Relaxed structures from a DFT study of Al(acac)Cl2 adsorbed on Al-terminated NiAl(100)

They can include metastable forms and reference structures, such as a clean host or a free molecule. Learned potentials proposed many of the starting structures, and made any amorphous part.

A slab (Al73C5Cl2H7Ni54O2), relaxed in rev-vdW-DF2 with the first 72 atoms held:
143
Lattice="12.2214 0 0 0 12.2214 0 0 0 27.5" pbc="T T F"
Al 2.037 0 6
Al 6.111 0 6
Al 10.184 0 6
Al 0 2.037 6
Al 4.074 2.037 6
Al 8.148 2.037 6
Al 2.037 4.074 6
Al 6.111 4.074 6
Al 10.184 4.074 6
Al 0 6.111 6
Al 4.074 6.111 6
Al 8.148 6.111 6
Al 2.037 8.148 6
Al 6.111 8.148 6
Al 10.184 8.148 6
Al 0 10.184 6
Al 4.074 10.184 6
Al 8.148 10.184 6
Ni 0 0 7.44
Ni 4.074 0 7.44
Ni 8.148 0 7.44
Ni 2.037 2.037 7.44
Ni 6.111 2.037 7.44
Ni 10.184 2.037 7.44
Ni 0 4.074 7.44
Ni 4.074 4.074 7.44
Ni 8.148 4.074 7.44
Ni 2.037 6.111 7.44
Ni 6.111 6.111 7.44
Ni 10.184 6.111 7.44
Ni 0 8.148 7.44
Ni 4.074 8.148 7.44
Ni 8.148 8.148 7.44
Ni 2.037 10.184 7.44
Ni 6.111 10.184 7.44
Ni 10.184 10.184 7.44
Al 2.037 0 8.881
Al 6.111 0 8.881
Al 10.184 0 8.881
Al 0 2.037 8.881
Al 4.074 2.037 8.881
Al 8.148 2.037 8.881
Al 2.037 4.074 8.881
Al 6.111 4.074 8.881
Al 10.184 4.074 8.881
Al 0 6.111 8.881
Al 4.074 6.111 8.881
Al 8.148 6.111 8.881
Al 2.037 8.148 8.881
Al 6.111 8.148 8.881
Al 10.184 8.148 8.881
Al 0 10.184 8.881
Al 4.074 10.184 8.881
Al 8.148 10.184 8.881
Ni 0 0 10.321
Ni 4.074 0 10.321
Ni 8.148 0 10.321
Ni 2.037 2.037 10.321
Ni 6.111 2.037 10.321
Ni 10.184 2.037 10.321
Ni 0 4.074 10.321
Ni 4.074 4.074 10.321
Ni 8.148 4.074 10.321
Ni 2.037 6.111 10.321
Ni 6.111 6.111 10.321
Ni 10.184 6.111 10.321
Ni 0 8.148 10.321
Ni 4.074 8.148 10.321
Ni 8.148 8.148 10.321
Ni 2.037 10.184 10.321
Ni 6.111 10.184 10.321
Ni 10.184 10.184 10.321
Al 2.034 4.077 11.739
Al 10.176 8.173 11.747
Al 10.219 0.015 11.774
Al 0 2.034 11.775
Al 4.094 2.009 11.756
Al 8.165 2.039 11.777
Al 6.118 4.074 11.769
Al 10.16 4.077 11.764
Al 4.069 6.104 11.798
Al 8.11 6.116 11.771
Al 12.214 6.129 11.754
Al 6.09 8.127 11.791
Al 2.038 8.161 11.781
Al 0.013 10.214 11.782
Al 4.074 10.158 11.8
Al 8.147 10.18 11.753
Al 2.049 12.196 11.776
Al 6.117 12.211 11.779
Ni 2.058 2.033 13.181
Ni 4.088 4.032 13.22
Ni 12.176 4.086 13.205
Ni 2.025 6.117 13.211
Ni 10.149 6.175 13.162
Ni 8.14 8.181 13.227
Ni 12.185 8.205 13.224
Ni 10.19 10.204 13.223
Ni 8.209 12.195 13.167
Ni 0.025 0.052 13.333
Ni 10.242 2.047 13.308
Ni 6.136 2.051 13.293
Ni 8.121 4.073 13.271
Ni 6.024 6.069 13.335
Ni 4.048 8.053 13.347
Ni 6.136 10.144 13.252
Ni 2.032 10.155 13.304
Ni 4.116 12.183 13.327
Al 1.965 4.102 14.495
Al 2.072 0.013 14.601
Al 4.089 2.018 14.578
Al 8.195 1.991 14.598
Al 10.159 4.154 14.584
Al 8.146 6.15 14.575
Al 12.167 6.146 14.559
Al 1.978 8.101 14.647
Al 6.113 8.107 14.646
Al 10.165 8.17 14.611
Al 4.098 10.129 14.626
Al 8.167 10.199 14.631
Al 12.207 10.211 14.648
Al 6.201 12.201 14.595
Al 10.19 12.217 14.648
Al 0.045 2.094 14.699
Al 6.145 4.064 14.666
Al 3.98 5.994 14.844
O 1.761 3.801 16.292
O 3.86 2.272 16.421
C 0.884 2.626 16.574
Cl 6.251 4.029 16.904
Al 3.537 4.147 16.863
C 3.032 1.311 17.02
C 1.678 1.474 17.046
H 11.477 3.902 17.228
H 4.582 12.045 17.167
H 1.113 0.708 17.586
C 12.079 3.063 17.613
C 3.787 0.278 17.784
H 11.393 2.235 17.851
H 3.124 11.706 18.154
H 0.354 3.395 18.54
H 4.28 0.765 18.642
Cl 3.414 4.243 18.995

A slab (Al73C5Cl2H7Ni54O2), relaxed in rev-vdW-DF2 with the first 72 atoms held:
143
Lattice="12.2214 0 0 0 12.2214 0 0 0 27.5" pbc="T T F"
Al 2.037 0 6
Al 6.111 0 6
Al 10.184 0 6
Al 0 2.037 6
Al 4.074 2.037 6
Al 8.148 2.037 6
Al 2.037 4.074 6
Al 6.111 4.074 6
Al 10.184 4.074 6
Al 0 6.111 6
Al 4.074 6.111 6
Al 8.148 6.111 6
Al 2.037 8.148 6
Al 6.111 8.148 6
Al 10.184 8.148 6
Al 0 10.184 6
Al 4.074 10.184 6
Al 8.148 10.184 6
Ni 0 0 7.44
Ni 4.074 0 7.44
Ni 8.148 0 7.44
Ni 2.037 2.037 7.44
Ni 6.111 2.037 7.44
Ni 10.184 2.037 7.44
Ni 0 4.074 7.44
Ni 4.074 4.074 7.44
Ni 8.148 4.074 7.44
Ni 2.037 6.111 7.44
Ni 6.111 6.111 7.44
Ni 10.184 6.111 7.44
Ni 0 8.148 7.44
Ni 4.074 8.148 7.44
Ni 8.148 8.148 7.44
Ni 2.037 10.184 7.44
Ni 6.111 10.184 7.44
Ni 10.184 10.184 7.44
Al 2.037 0 8.881
Al 6.111 0 8.881
Al 10.184 0 8.881
Al 0 2.037 8.881
Al 4.074 2.037 8.881
Al 8.148 2.037 8.881
Al 2.037 4.074 8.881
Al 6.111 4.074 8.881
Al 10.184 4.074 8.881
Al 0 6.111 8.881
Al 4.074 6.111 8.881
Al 8.148 6.111 8.881
Al 2.037 8.148 8.881
Al 6.111 8.148 8.881
Al 10.184 8.148 8.881
Al 0 10.184 8.881
Al 4.074 10.184 8.881
Al 8.148 10.184 8.881
Ni 0 0 10.321
Ni 4.074 0 10.321
Ni 8.148 0 10.321
Ni 2.037 2.037 10.321
Ni 6.111 2.037 10.321
Ni 10.184 2.037 10.321
Ni 0 4.074 10.321
Ni 4.074 4.074 10.321
Ni 8.148 4.074 10.321
Ni 2.037 6.111 10.321
Ni 6.111 6.111 10.321
Ni 10.184 6.111 10.321
Ni 0 8.148 10.321
Ni 4.074 8.148 10.321
Ni 8.148 8.148 10.321
Ni 2.037 10.184 10.321
Ni 6.111 10.184 10.321
Ni 10.184 10.184 10.321
Al 10.187 0.002 11.777
Al 0.001 2.037 11.757
Al 4.091 2.049 11.752
Al 8.159 2.015 11.777
Al 2.043 4.103 11.765
Al 6.106 4.065 11.758
Al 10.179 4.066 11.777
Al 4.055 6.124 11.775
Al 8.143 6.108 11.771
Al 12.213 6.126 11.783
Al 10.179 8.13 11.78
Al 2.026 8.16 11.783
Al 6.102 8.151 11.785
Al 0.013 10.184 11.77
Al 4.069 10.184 11.79
Al 8.137 10.168 11.768
Al 2.045 12.218 11.773
Al 6.132 12.215 11.781
Ni 0.008 0.028 13.236
Ni 4.105 0.037 13.203
Ni 6.119 2.044 13.23
Ni 2.084 2.08 13.18
Ni 8.139 4.034 13.201
Ni 12.215 4.06 13.175
Ni 6.082 6.088 13.169
Ni 10.185 10.161 13.218
Ni 10.2 2.022 13.317
Ni 4.078 4.078 13.255
Ni 2.037 6.148 13.294
Ni 10.133 6.092 13.293
Ni 8.147 8.097 13.349
Ni 4.03 8.168 13.312
Ni 2.046 10.197 13.349
Ni 6.097 10.178 13.271
Ni 8.185 12.197 13.299
Ni 12.198 8.178 13.354
Al 6.125 0.016 14.647
Al 2.075 0.075 14.601
Al 4.089 2.047 14.621
Al 8.132 2.034 14.639
Al 0.072 2.065 14.59
Al 2.023 4.091 14.621
Al 6.116 4.073 14.63
Al 10.182 4.056 14.646
Al 8.073 6.025 14.622
Al 12.194 6.046 14.578
Al 4.095 6.098 14.632
Al 6.072 8.104 14.614
Al 2.001 8.155 14.643
Al 8.149 10.159 14.57
Al 12.212 10.282 14.589
Al 10.18 8.116 14.65
Al 4.093 10.252 14.658
Al 10.207 12.209 14.654
O 11.813 10.542 16.436
O 10.203 8.436 16.573
C 10.61 11.452 16.588
C 9.171 9.342 16.984
C 9.417 10.689 16.998
H 7.678 7.802 17.137
Cl 1.492 8.075 17.118
H 11.861 0.87 17.245
Al 11.74 9.029 17.395
H 8.618 11.303 17.428
C 10.986 0.304 17.602
H 10.153 1.015 17.721
C 8.054 8.669 17.705
H 7.222 9.364 17.886
H 11.227 12.094 18.588
H 8.427 8.296 18.674
Cl 11.428 9.131 19.476

A slab (Al73C5Cl2H7Ni54O2), relaxed in rev-vdW-DF2 with the first 72 atoms held:
143
Lattice="12.2214 0 0 0 12.2214 0 0 0 27.5" pbc="T T F"
Al 2.037 0 6
Al 6.111 0 6
Al 10.184 0 6
Al 0 2.037 6
Al 4.074 2.037 6
Al 8.148 2.037 6
Al 2.037 4.074 6
Al 6.111 4.074 6
Al 10.184 4.074 6
Al 0 6.111 6
Al 4.074 6.111 6
Al 8.148 6.111 6
Al 2.037 8.148 6
Al 6.111 8.148 6
Al 10.184 8.148 6
Al 0 10.184 6
Al 4.074 10.184 6
Al 8.148 10.184 6
Ni 0 0 7.44
Ni 4.074 0 7.44
Ni 8.148 0 7.44
Ni 2.037 2.037 7.44
Ni 6.111 2.037 7.44
Ni 10.184 2.037 7.44
Ni 0 4.074 7.44
Ni 4.074 4.074 7.44
Ni 8.148 4.074 7.44
Ni 2.037 6.111 7.44
Ni 6.111 6.111 7.44
Ni 10.184 6.111 7.44
Ni 0 8.148 7.44
Ni 4.074 8.148 7.44
Ni 8.148 8.148 7.44
Ni 2.037 10.184 7.44
Ni 6.111 10.184 7.44
Ni 10.184 10.184 7.44
Al 2.037 0 8.881
Al 6.111 0 8.881
Al 10.184 0 8.881
Al 0 2.037 8.881
Al 4.074 2.037 8.881
Al 8.148 2.037 8.881
Al 2.037 4.074 8.881
Al 6.111 4.074 8.881
Al 10.184 4.074 8.881
Al 0 6.111 8.881
Al 4.074 6.111 8.881
Al 8.148 6.111 8.881
Al 2.037 8.148 8.881
Al 6.111 8.148 8.881
Al 10.184 8.148 8.881
Al 0 10.184 8.881
Al 4.074 10.184 8.881
Al 8.148 10.184 8.881
Ni 0 0 10.321
Ni 4.074 0 10.321
Ni 8.148 0 10.321
Ni 2.037 2.037 10.321
Ni 6.111 2.037 10.321
Ni 10.184 2.037 10.321
Ni 0 4.074 10.321
Ni 4.074 4.074 10.321
Ni 8.148 4.074 10.321
Ni 2.037 6.111 10.321
Ni 6.111 6.111 10.321
Ni 10.184 6.111 10.321
Ni 0 8.148 10.321
Ni 4.074 8.148 10.321
Ni 8.148 8.148 10.321
Ni 2.037 10.184 10.321
Ni 6.111 10.184 10.321
Ni 10.184 10.184 10.321
Al 2.038 0.013 11.771
Al 10.185 0.001 11.757
Al 0.004 2.045 11.773
Al 4.061 2.025 11.784
Al 8.119 2.043 11.765
Al 2.037 4.068 11.789
Al 6.098 4.055 11.775
Al 10.172 4.09 11.752
Al 0.006 6.132 11.781
Al 4.071 6.102 11.785
Al 8.156 6.106 11.758
Al 2.053 8.137 11.768
Al 6.114 8.143 11.771
Al 10.206 8.159 11.777
Al 4.092 10.179 11.78
Al 8.155 10.179 11.777
Al 12.219 10.187 11.777
Al 6.095 12.213 11.783
Ni 12.193 0.008 13.235
Ni 10.142 2.084 13.18
Ni 12.184 4.105 13.203
Ni 6.134 6.082 13.169
Ni 10.178 6.118 13.229
Ni 8.187 8.139 13.201
Ni 2.06 10.185 13.219
Ni 8.161 12.215 13.175
Ni 6.073 2.037 13.294
Ni 4.053 4.03 13.312
Ni 8.144 4.078 13.255
Ni 2.043 6.096 13.27
Ni 4.124 8.147 13.349
Ni 0.024 8.185 13.299
Ni 6.129 10.133 13.292
Ni 10.199 10.199 13.316
Ni 2.024 2.046 13.35
Ni 4.043 12.198 13.356
Al 10.156 0.071 14.59
Al 4.066 2.001 14.643
Al 8.131 2.023 14.621
Al 12.146 2.075 14.601
Al 6.124 4.095 14.632
Al 10.175 4.089 14.62
Al 4.117 6.072 14.613
Al 8.149 6.116 14.631
Al 12.206 6.125 14.647
Al 2.062 8.148 14.57
Al 6.196 8.073 14.622
Al 10.188 8.132 14.639
Al 8.165 10.182 14.646
Al 1.938 12.212 14.589
Al 6.175 12.194 14.578
Al 1.97 4.093 14.658
Al 0.011 10.208 14.655
Al 4.105 10.18 14.651
O 1.68 11.812 16.436
O 3.785 10.201 16.574
C 0.768 10.611 16.59
C 2.877 9.169 16.984
C 1.53 9.416 16.998
Cl 4.145 1.49 17.119
H 4.414 7.672 17.137
H 11.354 11.864 17.251
H 0.916 8.617 17.426
Al 3.191 11.739 17.396
C 11.918 10.987 17.606
C 3.549 8.052 17.706
H 11.206 10.156 17.725
H 2.852 7.223 17.891
H 0.131 11.226 18.592
H 3.926 8.426 18.674
Cl 3.089 11.427 19.477

A slab (Al73C5Cl2H7Ni54O2), relaxed in rev-vdW-DF2 with the first 72 atoms held:
143
Lattice="12.2214 0 0 0 12.2214 0 0 0 27.5" pbc="T T F"
Al 2.037 0 6
Al 6.111 0 6
Al 10.184 0 6
Al 0 2.037 6
Al 4.074 2.037 6
Al 8.148 2.037 6
Al 2.037 4.074 6
Al 6.111 4.074 6
Al 10.184 4.074 6
Al 0 6.111 6
Al 4.074 6.111 6
Al 8.148 6.111 6
Al 2.037 8.148 6
Al 6.111 8.148 6
Al 10.184 8.148 6
Al 0 10.184 6
Al 4.074 10.184 6
Al 8.148 10.184 6
Ni 0 0 7.44
Ni 4.074 0 7.44
Ni 8.148 0 7.44
Ni 2.037 2.037 7.44
Ni 6.111 2.037 7.44
Ni 10.184 2.037 7.44
Ni 0 4.074 7.44
Ni 4.074 4.074 7.44
Ni 8.148 4.074 7.44
Ni 2.037 6.111 7.44
Ni 6.111 6.111 7.44
Ni 10.184 6.111 7.44
Ni 0 8.148 7.44
Ni 4.074 8.148 7.44
Ni 8.148 8.148 7.44
Ni 2.037 10.184 7.44
Ni 6.111 10.184 7.44
Ni 10.184 10.184 7.44
Al 2.037 0 8.881
Al 6.111 0 8.881
Al 10.184 0 8.881
Al 0 2.037 8.881
Al 4.074 2.037 8.881
Al 8.148 2.037 8.881
Al 2.037 4.074 8.881
Al 6.111 4.074 8.881
Al 10.184 4.074 8.881
Al 0 6.111 8.881
Al 4.074 6.111 8.881
Al 8.148 6.111 8.881
Al 2.037 8.148 8.881
Al 6.111 8.148 8.881
Al 10.184 8.148 8.881
Al 0 10.184 8.881
Al 4.074 10.184 8.881
Al 8.148 10.184 8.881
Ni 0 0 10.321
Ni 4.074 0 10.321
Ni 8.148 0 10.321
Ni 2.037 2.037 10.321
Ni 6.111 2.037 10.321
Ni 10.184 2.037 10.321
Ni 0 4.074 10.321
Ni 4.074 4.074 10.321
Ni 8.148 4.074 10.321
Ni 2.037 6.111 10.321
Ni 6.111 6.111 10.321
Ni 10.184 6.111 10.321
Ni 0 8.148 10.321
Ni 4.074 8.148 10.321
Ni 8.148 8.148 10.321
Ni 2.037 10.184 10.321
Ni 6.111 10.184 10.321
Ni 10.184 10.184 10.321
Al 2.024 8.167 11.744
Al 0.006 10.178 11.748
Al 2.069 0.015 11.772
Al 6.12 0 11.756
Al 10.191 0.007 11.769
Al 0.014 2.046 11.782
Al 4.081 2.039 11.775
Al 8.172 2.059 11.81
Al 2.01 4.07 11.761
Al 6.141 4.085 11.797
Al 10.146 4.076 11.837
Al 4.079 6.117 11.762
Al 8.15 6.063 11.827
Al 12.177 6.103 11.778
Al 6.105 8.141 11.761
Al 10.172 8.11 11.778
Al 4.07 10.215 11.768
Al 8.151 10.159 11.757
Ni 2.002 6.146 13.134
Ni 0.058 12.201 13.148
Ni 6.131 2.036 13.211
Ni 4.001 4.067 13.222
Ni 4.034 8.2 13.192
Ni 12.213 8.168 13.211
Ni 10.194 10.147 13.185
Ni 2.039 10.197 13.243
Ni 6.105 10.176 13.185
Ni 4.09 0.053 13.314
Ni 10.238 2.049 13.331
Ni 2.102 2.051 13.306
Ni 12.212 4.069 13.291
Ni 6.102 6.159 13.304
Ni 8.128 8.119 13.254
Ni 8.182 12.105 13.284
Ni 10.137 6.077 13.401
Ni 8.158 4.045 13.8
Al 8.194 1.816 14.595
Al 0.077 1.961 14.621
Al 5.914 4.12 14.558
Al 2.014 4.151 14.612
Al 0.037 6.164 14.614
Al 3.99 6.17 14.573
Al 2.019 8.156 14.605
Al 6.027 8.211 14.616
Al 10.21 8.174 14.63
Al 8.157 10.109 14.632
Al 0.007 10.194 14.616
Al 4.07 10.204 14.636
Al 2.039 12.21 14.649
Al 6.122 12.179 14.563
Al 10.293 12.154 14.579
Al 4.124 2.062 14.723
Al 8.091 6.23 14.726
Al 10.321 4.048 14.756
Al 7.855 3.832 16.345
O 5.979 3.699 16.377
O 7.98 1.968 16.498
C 5.022 2.572 16.618
C 7.057 1.092 17.085
C 5.725 1.369 17.095
Cl 10.142 3.878 17.091
Cl 7.747 6.042 17.094
H 8.451 11.678 17.174
H 3.482 3.96 17.254
H 5.088 0.633 17.596
C 4.012 3.075 17.641
C 7.71 12.188 17.814
H 3.263 2.296 17.854
H 6.971 11.452 18.158
H 4.508 3.358 18.586
H 8.259 0.362 18.685
